Computed values

## clean Si(001)-(2×1) surface, band of the P-H stretch of PH2 bonded to Si (2 modes per cell) at the reacting site after the step PH3(g) → PH2* + H* (at the two atoms of one dimer (bare Si and bare C)), A_cell = 2.4 nm²
PBEsol results
remark: the product may have lower forms
mean length of the bonds involved in the stretch: 1.438 Å

## (101) surface of α-cristobalite SiO₂ with 4.9 Q³ silanols/nm², band of the Si-O stretch of O bonded to Hf and Si (mixed with the bend of OH bonded to Hf and Si; one mode per cell) at the reacting site after the step O-HfCl3* + N2H4 → O-HfCl2(NHNH2)* + HCl (earlier: HfCl4 binds at O-H and loses Cl as HCl), A_cell = 1.6 nm²
PBEsol results
remark: the product may have lower forms
mean length of the bonds involved in the stretch: 1.617 Å